First-principles data

We ran DD-PBE0 on HSE06 geometries on vanadium on the silicon site paired with boron on the carbon site in 4H-silicon carbide (4H polytype, charge -1, spin 1/2, on the quasi-cubic site of C and the quasi-cubic site of Si, about Cs symmetry, nucleus: C with 3 Si at 1.85 to 1.86 Å and 1 V at 1.97 Å, 1.97 Å from the atom with the most spin, mean of 2 alike) (remark: a mean over unlike nuclei or directions; sensitive to the k-mesh) and found that its isotropic ¹³C hyperfine coupling a is -15.2 MHz, its axial ¹³C hyperfine coupling b (A∥ = a + 2b) is 0.70 MHz and its net spin on the atom (in its Voronoi cell) is -0.003 electrons.
We ran PBE0-D3(BJ)/SMD//B3LYP-D4 on water attack on the SiN_x model cluster SiF3-N(SiH3)2 in the aqueous phase with rupture of the Si–N bond (neat H₂O, 4 added explicit H₂O, associative route other than the lowest-lying one located) (remark: this method missed its lab check; ωB97M-V's Si-N barriers are far below those from measured etch rates) and found that its Gibbs energy barrier at 25 °C (largest rise from the reactants or any minimum reached first) is 39.8 kJ/mol.
We ran r2SCAN+rVV10 on a bilayer of GaSe-type GaInSe2 (Se-Ga-In-Se from the bottom) on GaSe-type GaInSe2 (Se-In-Ga-Se from the bottom) in AbbA CbbC stacking (sites labeled bottom to top, uppercase for anions and lowercase for cations) (remark: not checked against measurements) and found that its valence band maximum relative to the vacuum above (at 0.14 of the way from Γ to K) is -5.962 eV, its share of the valence band maximum on layer 1 from the bottom is 50 %, its share of the valence band maximum on layer 2 from the bottom is 50 %, its conduction band minimum relative to the vacuum above (at Γ) is -4.489 eV, its share of the conduction band minimum on layer 1 from the bottom is 50 % and its share of the conduction band minimum on layer 2 from the bottom is 50 %.
When the aqueous equilibrium [Ce(C2O4)(H2O)7]⁺ + C2O4²⁻ ⇌ [Ce(C2O4)2(H2O)4]⁻ + 3 H2O (ligand, in any protonation state: oxalate) is calculated with r2SCAN-D4/SMD//B3LYP-D4 with no outer waters (remark: the same calculation in ωB97M-V/SMD missed its lab check; the method's mean absolute error on like measurements is 10.1 log units; Ce's f orbital was held fixed, which can move it by several kJ/mol), the log10 of the binding constant at 25 °C is 10.1.
We ran r²SCAN on a Ga atom (with a share of the trapped electrons; neighbours O at 1.85, 1.88 and 1.92 Å; nearest metal Ga at 2.42 Å; 2.95 Å from the defect) at interstitial H (charge -1; as a hydroxyl; nearest metals Ga at 2.4 Å, Ga at 2.5 Å, Ga at 2.8 Å, Ga at 3.0 Å and Ga at 3.0 Å) in Ga2O3 (amorphous) (remark: not checked against measurements; a learned potential made the glass; metals trap two of the electrons; includes a lasting rearrangement of the glass; without the cell's charged background, about 0.2 eV higher per unit of positive charge; with the core hole its sign may differ) and found that its initial-state Ga 1s binding-energy shift (relative to its element's mean in the defect-free film) is 0.35 eV and its initial-state Ga 1s binding-energy shift (relative to the same atom without the defect) is 0.20 eV.
When the Sb recoil in cubic aluminum antimonide (AlSb) in F-43m (4-fold coordinated by Al, 144 atoms in the cell, 0 K, knock-on direction ≈3° from [100] and 52° from an outward bond vector, Al atom 4.7 Å ahead and 2.0 Å off that line, one run with recoil energy 13.1 eV) is calculated with PBEsol on r2SCAN geometries (remark: not checked against measurements), the energy stored in the relaxed damage is 6.26 eV.
When the etch step (*O)3Si(CH3) + HCl(g) → (*O)2SiCl(CH3) + *OH (HCl breaking the Si-O back bond) on α-cristobalite SiO2(101) at 4.9 Si-CH3 groups/nm² (cell area 1.63 nm²) is calculated with r2SCAN+rVV10, the Si-Cl distance at the transition state (a bond that the reaction forms) is 2.25 Å, the O-H distance at the transition state (a bond that the reaction forms) is 0.97 Å, the Cl-H distance at the transition state (a bond that the reaction breaks) is 2.33 Å and the Si-O distance at the transition state (a bond that the reaction breaks) is 2.07 Å.
When an O atom (bonded to 4 Zn at 1.96 to 2.02 Å) in amorphous indium gallium zinc oxide with an atomic ratio of In:Ga:Zn = 2:1:3 (melt-quench model no. 4, without defects) is calculated with HSE06 on r2SCAN geometries (remark: such values missed their lab check; a learned potential made the glass), the quadrupole coupling C_Q of ¹⁷O is -2.65 MHz.
We ran optB86b-vdW on r2SCAN geometries on interstitial sodium in hexagonal Ta5N6 in P6_3/mcm (remark: not checked against measurements) and found that its solution energy (against bulk Na) is 0.37 eV.
We ran r2SCAN+rVV10 on one Ne atom in amorphous phase of SnO2 (at one cell's bottleneck, in a ring of 5 Sn and 5 O atoms, centred 1.64 Å from the nearest atom of the undisturbed glass, closest contact Ne to O 2.19 Å, at the transition state) (remark: a learned potential made the glass) and found that its harmonic wavenumber of the guest with the glass held still (highest mode) is 470 cm-1 and its harmonic wavenumber of the guest with the glass held still (2nd highest mode) is 320 cm-1.
When gaseous ZnEt(iPr) (name: ethyl(isopropyl)zinc) is calculated with binary-encounter-Bethe (BEB) theory on G0W0 levels//ωB97X-D3(BJ) (remark: not checked against measurements), the total electron-impact ionization cross section at 10 eV is 0.266 Å², the total electron-impact ionization cross section at 12 eV is 0.832 Å², the total electron-impact ionization cross section at 15 eV is 2.76 Å², the total electron-impact ionization cross section at 20 eV is 6.80 Å², the total electron-impact ionization cross section at 30 eV is 12.6 Å² and the total electron-impact ionization cross section at 50 eV is 17.3 Å².
When Ge–O bond cleavage in Ge(OH)F2-OSiH3 (a cluster model of SiGe oxide) by H3PO4 in aqueous solution (with 3 extra explicit water molecules and 1 M etchant, via an associative route) is calculated with ωB97M-V/SMD//B3LYP-D4 (remark: this method missed its lab check; in ωB97M-V/SMD it lies below a neighboring minimum, so is no barrier from that side), the Gibbs energy of the third transition state relative to the separated reactants (H transfer, 25 °C) is -13.3 kJ/mol and the Gibbs energy of the fourth transition state relative to the separated reactants (H transfer, 25 °C) is -0.5 kJ/mol.
When diffusion of subsurface H toward the Al/Ru-terminated RuAl(110) surface (H adlayer at 10.5 at./nm² (8 at./cell), only the most weakly held atom starting below the surface, from its energetically preferred site within a depth of 2.15 Å to its preferred surface site) is calculated with r2SCAN+rVV10 on rescaled rev-vdW-DF2 geometries (remark: not checked against measurements; the slab may have a lower magnetic state), the overall barrier (without zero-point energy) is 0.09 eV.
We ran r²SCAN on one impact of a neutral 25 eV Xe atom on free-standing single-layer hexagonal BN (incident along the normal, aimed at a point 0.1 Å from the highest B atom, on a line that passes 0.10 Å from B at the top and 1.38 Å from N at the top, slab at 0 K, at the moment of the greatest force on the projectile) (remark: not checked against measurements; one trajectory, not a mean) and found that its potential energy (relative to the slab at rest and the projectile far away) is 8.48 eV.
We ran r2SCAN ΔSCF on a Ga atom (neighbours O at 1.85, 1.88, 1.89 and 1.89 Å; nearest metal Ga at 2.98 Å) in amorphous Ga-Zn oxide (Ga:Zn = 2:1) (defect-free, quenched sample 6) (remark: not checked against measurements; a learned potential made the glass) and found that its core-level Ga 2p binding-energy shift (relative to its element's mean in the defect-free film) is 0.15 eV.
When an indium-site vacancy paired with gallium on the indium site in bixbyite indium sesquioxide (In sites: CN = 6 to O, d_avg = 2.19 Å, and CN = 6 to O, d_avg = 2.19 Å, M = 3 μB (q = +2), 2 μB (q = +1)) is calculated with HSE06 (remark: the same atoms are lower as another defect; the carrier changes its orbital on the way; the host also self-traps holes; from an extrapolated curve; such barriers missed their lab check, and real ones can be far lower), the classical capture barrier from the configuration-coordinate curves (hole capture at charge +1) is 0.04 eV.